{"compound": "the aqueous cleavage of the Si-C bond of Si(OH)3-C2H5 (a cluster model of a low-k film, as made or after a plasma) by acid hydrolysis with H3O⁺", "system": "3 further explicit waters, etchant at 1 mol/L, dissociative path", "method": "ωB97M-V/SMD//B3LYP-D4", "remark": "this method missed its lab check; no saddle was found, so a constrained structure stands in for it; probably too high, as the hydronium must stay beside the bond", "electronic energy of the second transition state (formation of the Si–O bond) with respect to the isolated reactants [kJ mol⁻¹]": 94.5}
{"compound": "AlN(0001) surface with hydrogen adatoms", "system": "reaction InCH3(g) + H* → InH(CH3)* (insertion in a surface bond) at a surface Al atom, H adatoms at 0.75 per surface atom, 1.00 nm² cell", "method": "RPBE//r²SCAN+rVV10", "remark": "not checked against measurements; a lower path may exist; other bonds change too", "reverse activation barrier E_a(rev) [eV]": 1.36}
{"compound": "Cl/Si(100) at a coverage of 8.5 nm⁻² (substrate initially bare with p(2×2) buckled dimers)", "system": "recoil ejection of Cl from the surface, outward normal impulse on an outermost chlorine atom bound to 1 surface silicon atom, 1.18 nm² simulation cell at 0 K", "method": "HSE06 on r²SCAN geometries", "remark": "the same calculation in r2SCAN missed its lab check on differences between elements' cohesive energies", "energy required to fully detach neutral Cl without re-optimisation of any atomic positions [eV]": 4.35}
{"compound": "gaseous Sc(MeCp)", "system": "name: (methylcyclopentadienyl)scandium", "method": "binary-encounter-Bethe (BEB) theory on G0W0 levels//ωB97X-D3(BJ)", "remark": "not checked against measurements", "electron-impact ionization rate constant (Maxwellian EEDF, T_e = 2 eV) [m³/s]": 3.6e-15, "electron-impact ionization rate constant (Maxwellian EEDF, T_e = 3 eV) [m³/s]": 1.4e-14, "electron-impact ionization rate constant (Maxwellian EEDF, T_e = 5 eV) [m³/s]": 5.3e-14, "electron-impact ionization rate constant (Maxwellian EEDF, T_e = 10 eV) [m³/s]": 1.9e-13}
{"compound": "surface reaction WOF₄(ads) + Si(CH₃)₃(ads) → WOF₃(ads) + SiF(CH₃)₃(ads) on W(110)", "method": "rev-vdW-DF2", "remark": "this method missed its lab check; the path may rise further; a lower minimum lies just before the saddle; only an estimate, as no saddle converged; further bonds break past the saddle", "activation energy relative to the separately adsorbed reactants [eV]": 1.12}
{"compound": "reaction Ir(hfac)(CO)2* → Ir(CO)2* + hfac* on Ir(111) precovered with 11.2 Al per nm²", "system": "1.61 nm² cell, hfac: hexafluoroacetylacetonate", "method": "rev-vdW-DF2", "remark": "this method missed its lab check on clean surfaces' barriers; the surface itself rearranges; the search may have missed a lower arrangement of the layer; the saddle is mainly another motion than the bond's breaking; further bonds break past the saddle", "transition-state energy relative to the gas-phase reactant [eV]": -5.55}
{"compound": "HfSiO4", "space_group": "I41/amd", "system": "Mn on Hf's site, net spin 3 μB at charge 0 and 4 μB at charge -1", "method": "r²SCAN + one-dimensional multiphonon theory with HSE06 coupling", "remark": "from an extrapolated curve; other routes probably dominate; such values missed their lab check badly, and real capture can be far faster", "σ_p(T = 300 K) for direct multiphonon capture of a hole at a defect of charge -1 [cm²]": 5.1e-19}
{"compound": "H interstitial in amorphous In-Ga-Zn-O (In:Ga:Zn = 1:3:6)", "system": "number of atoms: 154, sample index: 1", "method": "HSE06 (relaxed in HSE06) + transition-state theory with r²SCAN prefactors", "remark": "a learned potential made the glass; the activation energy is too high, to judge by measurements", "log10 of the pre-exponential factor of the diffusion coefficient in cm²/s, q = +1, from 100 to 400 °C": -1.6}
{"compound": "fluorine substituting for oxygen in amorphous Ga₂O₃", "system": "at an O site with original Ga–O bond lengths of 1.83, 1.91 and 1.92 Å", "method": "HSE06 (relaxed in HSE06)", "remark": "a learned potential made the glass; not checked against measurements; one site in one model", "Fermi level, counted upwards from the conduction band minimum, at which the ion takes two electrons and parts into a neutral O vacancy and a distant ion (charge +1) [eV]": -0.29}
{"compound": "bare Ru(0001)", "system": "C atom (bonded to 2 H, N and C; C-N 1.45 Å, C-C 1.53 Å) of intact adsorbed Zr(NEtMe)4, coverage 0.63 per nm²", "method": "r²SCAN on r²SCAN+rVV10 geometries", "C Bader charge (ground state) [e]": 0.43}
{"compound": "originally bare rutile-type GeO₂(110) slab with 8.4 O nm⁻² removed and 2 F added in place of each", "system": "1.07 nm^2 surface supercell", "method": "r²SCAN+rVV10", "remark": "sensitive to the slab's thickness", "mean Bader charge of added F bonded to 1 Ge [e]": -0.68, "average F–Ge bond length of added F bonded to 1 Ge [angstrom]": 1.703}
{"compound": "amorphous InGaO_x (In/Ga = 1/2)", "system": "metal with a share of the trapped electrons at interstitial H (charge -1; with two electrons trapped on metals)", "method": "r2SCAN meta-GGA", "remark": "such values missed their lab check; a learned potential made the glass; some sites aren't minima in HSE06; most sites include a lasting rearrangement of the glass; most sites are probably less stable than at charge +1", "average absolute value of e²qQ/h (C_Q) for ⁷¹Ga at 19 such sites occupied by gallium [MHz]": 22.7, "⁷¹Ga nuclear quadrupole coupling constant C_Q (smallest absolute value, 19 sites with Ga in that position) [MHz]": 12.9, "max abs(C_Q) of ⁷¹Ga for 19 sites with Ga as that atom [MHz]": 37.2, "standard deviation (1σ) of the magnitude of the ⁷¹Ga quadrupolar coupling constant C_Q over 19 sites where that atom is Ga [MHz]": 8.1}
{"compound": "α-cristobalite SiO₂(101) surface with 4.9 single silanol groups/nm²", "system": "reaction O-BH2* + NH3 → O-BH(NH2)* + H2 (co-reactant's ligand exchange; following O-H* + BH3 → O-BH2* + H2; the grafted B is bonded to one O of the surface), slab area 1.63 nm² per cell", "method": "HSE06-D3(BJ)//r²SCAN+rVV10", "calculated thin-slab band gap with surface states for the starting surface [eV]": 7.10, "slab HOMO energy vs. vacuum before reaction [eV]": -8.51, "position of the initial slab's lowest empty electronic state relative to E_vac [eV]": -1.41, "calculated thin-slab E_g at the TS including surface states [eV]": 6.74, "calculated thin-slab E_g including surface states after reaction and desorption of any gaseous byproduct [eV]": 7.19, "highest occupied level of the slab relative to the vacuum level after the reaction and removal of any gaseous product [eV]": -8.29}
{"compound": "aminated m-HfO₂(001) with 3.8 bridging NH₂/nm² and 3.8 bridging OH/nm²", "system": "C atom (in C7H5CoO2; bonded to O and Co, and to N of the surface) of reacted CoCp(CO)2 (turned into C7H7CoNO2 (with NH2 from the slab, on Hf)), surface coverage 0.95 nm⁻²", "method": "HSE06 ΔSCF on r²SCAN+rVV10 geometries", "remark": "not checked against measurements; the surface is metastable, as it has a lower form; other products may be lower; less sure, as electrons probably drifted into a level that the hole pulls down", "core-level C 1s binding-energy shift (relative to C bonded to O and Co in gaseous CoCp(CO)2) [eV]": -1.45}
{"compound": "α-In₂Se₃-type monolayer of Ga₂SeTe₂ (Se-Ga-Te-Ga-Te from the bottom)", "system": "a polar form but with AbBaC stacking, at its own relaxed lattice constant, the polar form being the fourfold-metal-below one", "method": "r2SCAN meta-GGA", "remark": "not checked against measurements; rough, as the gap is nearly or fully closed; the gap closes away from the polar form, so it's sensitive to the k-mesh; the polar form is unstable", "energy difference ΔE with respect to the polar phase [meV per 5-atom cell]": 0.21}
{"compound": "luzonite Ga3AlAs4", "space_group": "P-43m", "system": "interstitial H, an ordered alloy, in the growth that favours it most, with chemical potentials relative to the elements of -0.71 eV for H", "method": "r²SCAN with HSE06 band edges", "remark": "a lower state may be missing; not checked against measurements", "formation energy in the +1 charge state with the Fermi level at the valence band maximum [eV]": 1.33, "formation energy in the 0 charge state with the Fermi level at the valence band maximum [eV]": 2.70, "formation energy in the -1 charge state with the Fermi level at the valence band maximum [eV]": 3.08, "E_form (E_F at midgap) [eV]": 2.17}